First-principles data

rigid-ion Morse (force field) gives ZrO2 (Pbcn) (+2.25% shear strain between [100] and [001]) a total energy per atom referenced to zero strain of 3.046 meV atom⁻¹ and a stress in shear of 3.404 GPa.
r²SCAN gives a sheet of HfSTe (+1% biaxial strain in its plane) a total energy per atom referenced to zero strain of 2.119 meV atom⁻¹ and an avg. in-plane σ2D (tension > 0) of 0.846 N/m.
PET-OMat-S+D3(BJ) (machine-learned potential) gives BaPbZr₂O₆ (Pmm2) (+3% biaxial strain in the (010) plane, other dimensions held) a total energy per atom referenced to zero strain of 23.06 meV atom⁻¹ and a ⟨σ∥⟩ (tension positive) of 7.310 GPa.
PBE+D3 predicts that ZnTe (F-43m) (-0.5% biaxial strain in the (001) plane) has a total energy per atom referenced to zero strain of 0.274 meV atom⁻¹ and a ⟨σ∥⟩ (tension positive) of -0.321 GPa.
GGA-PBE gives a sheet of TiSn₂Se₆ (+1.5% uniaxial strain along a shortest lattice vector) a total energy per atom referenced to zero strain of 0.262 meV atom⁻¹ and a σ2D (uniaxial, tensile positive) of 0.061 N/m.
PBE+D3 predicts that S (P3₁21) (+0.75% biaxial strain in the (0001) plane) has a total energy per atom referenced to zero strain of 0.147 meV atom⁻¹ and a ⟨σ∥⟩ (tension positive) of 0.089 GPa.
MACE-MPA-0+D3(BJ) (machine-learned potential) gives In₃GaSe₄ (P3m1) (-0.5% uniaxial strain along [1-100]) a total energy per atom referenced to zero strain of 0.134 meV atom⁻¹ and a stress along the uniaxial loading direction (positive for tension) of -0.299 GPa.
GGA-PBEsol predicts that Li₃N (P6/mmm) (+1.5% biaxial strain in the (10-10) plane) has a total energy per atom referenced to zero strain of 1.598 meV atom⁻¹ and a ⟨σ∥⟩ (tension positive) of 1.981 GPa.